Task: estimate the r2SCAN+rVV10 result for LiHg$_{2}$AlTe$_{4}$ (Pmn2$_{1}$).
Answer: density ρ 6.11 g cm⁻³, decomposition energy ΔE$_{d}$ (compound minus competing phases) 7 meV per atom and E$_{coh}$ 2.58 eV atom⁻¹

Q: What does HSE06 give for ScMo$_{2}$O$_{6}$ (P4$_{2}$/mnm)?
A: The density ρ is 5.41 g cm⁻³ and the decomposition energy ΔE$_{d}$ (compound minus competing phases) is 72 meV per atom.

Q: What does r2SCAN+rVV10 give for ZnGaPS (R3m)?
A: The density ρ is 4.16 g cm⁻³, the decomposition energy ΔE$_{d}$ (compound minus competing phases) is 25 meV per atom and the E$_{coh}$ is 3.55 eV atom⁻¹.

Q: What does r2SCAN give for Pd3PtS4 (P42/m)?
A: The density ρ is 7.71 g cm⁻³, the decomposition energy ΔE$_{d}$ (compound minus competing phases) is 4 meV per atom and the E$_{coh}$ is 4.21 eV atom⁻¹.

Task: estimate the r2SCAN result for V2Rh5Ge (Cmmm).
Answer: density ρ 10.48 g cm⁻³, decomposition energy ΔE$_{d}$ (compound minus competing phases) -3 meV per atom, E$_{coh}$ 5.54 eV atom⁻¹ and density of states at the Fermi level 0.78 per eV per atom

Q: What does r2SCAN+rVV10 give for NbAs (I4$_{1}$md)?
A: The density ρ is 7.99 g cm⁻³, the decomposition energy ΔE$_{d}$ (compound minus competing phases) is -118 meV per atom, the E$_{coh}$ is 5.73 eV atom⁻¹ and the density of states at the Fermi level is 0.06 per eV per atom.
Experiment gives it a density of 7.93 g/cm³ (tetragonal).

Q: What does r2SCAN+rVV10 give for ordered Ag$_{2}$Te$_{0.5}$S$_{2.5}$ (P$\bar{1}$)?
A: The density ρ is 5.48 g cm⁻³, the decomposition energy ΔE$_{d}$ (compound minus competing phases) is 88 meV per atom and the E$_{coh}$ is 3.04 eV atom⁻¹.

Q: What does r2SCAN give for YSc4Zr (Amm2)?
A: The density ρ is 3.86 g cm⁻³, the decomposition energy ΔE$_{d}$ (compound minus competing phases) is 47 meV per atom, the E$_{coh}$ is 4.28 eV atom⁻¹ and the density of states at the Fermi level is 1.10 per eV per atom.

Task: estimate the r2SCAN+rVV10 result for Na2SnBi (Pbcm).
Answer: density ρ 5.31 g cm⁻³, decomposition energy ΔE$_{d}$ (compound minus competing phases) 3 meV per atom, E$_{coh}$ 2.41 eV atom⁻¹ and density of states at the Fermi level 0.22 per eV per atom

Task: estimate the r2SCAN result for Ba$_{2}$SrMoO$_{6}$ (C2/m).
Answer: density ρ 5.84 g cm⁻³, decomposition energy ΔE$_{d}$ (compound minus competing phases) -16 meV per atom and E$_{coh}$ 5.72 eV atom⁻¹

Task: estimate the r2SCAN result for Gd(SeO$_{3}$)Cl (Pnma).
Answer: density ρ 4.61 g cm⁻³, decomposition energy ΔE$_{d}$ (compound minus competing phases) -49 meV per atom and E$_{coh}$ 4.89 eV atom⁻¹

Q: What does r2SCAN+rVV10 give for Ho$_{3}$Zr$_{2}$Sb$_{3}$ (P6$_{3}$/mcm)?
A: The density ρ is 8.82 g cm⁻³, the decomposition energy ΔE$_{d}$ (compound minus competing phases) is 8 meV per atom and the density of states at the Fermi level is 0.50 per eV per atom.